{"compound": "I-42m Cu₂ZnSiTe₄(001)/F-43m InP(100) interface", "method": "r²SCAN+rVV10", "ideal work of separation [J/m2]": 1.40, "shortest distance across the interface [Å]": 2.24, "interfacial dipole energy [eV]": -0.599}
{"compound": "D03 Fe₃Ge", "method": "r²SCAN", "in-plane strain for the best match to the Si(111) substrate without symmetry breaking [%]": 5.4, "minimum matching area on Si(111) within 2% lattice mismatch [Å²]": 167, "in-plane strain for the best simple symmetry-conserving match to the silicon (111) substrate [%]": 5.4, "misfit strain for the best simple lattice match to Si(111) [%]": 5.4}
{"compound": "monolayer TiS3 on TaN(100)", "method": "r²SCAN+rVV10 with HSE06 band edges", "remark": "the sheet didn't stay whole; this method failed a lab check: a barrier's change between two contacts, against spectra", "electron Schottky barrier [eV]": 0.00671, "hole Schottky barrier [eV]": 1.11}
{"compound": "P6₃/mmc NbSe₂(0001)/Pnnm FeAs₂(010), coincidence cell 2", "method": "r²SCAN+rVV10 with HSE06 band edges", "remark": "this method failed a lab check: a barrier's change between two metals on one substrate", "electron Schottky barrier [eV]": 0.406, "hole Schottky barrier [eV]": 0.918}
{"compound": "Si₀.₈Al₀.₂O₀.₇₆N₀.₇₆ deposited on 4H-SiC", "method": "r²SCAN with hybrid band edges", "remark": "a learned potential made the glass", "hole injection barrier [eV]": 1.04}
{"compound": "Fm-3m YP(100)/I4/mmm KAgO(110) interface", "method": "r²SCAN+rVV10", "shortest distance across the interface [Å]": 2.27, "interfacial dipole energy [eV]": 2.57}
{"compound": "AgMg(110) deposited on LaAlO₃(10−10)", "method": "r²SCAN+rVV10 with HSE06 band edges", "electron Schottky barrier [eV]": 1.33}
{"compound": "(10-11)-oriented Hf₄GaC₂ surface", "space_group": "P6₃/mmc, No. 194", "method": "r²SCAN", "surface energy γ [J/m2]": 2.15}